In6PAs2Sb3 (space group P3m1, #156) by GGA-PBE => average volume per atom 32.4 Å3/atom
MnCoNiGe (space group F-43m, #216) by PET-OMat-S (machine-learned potential) => average volume per atom 12.0 Å3/atom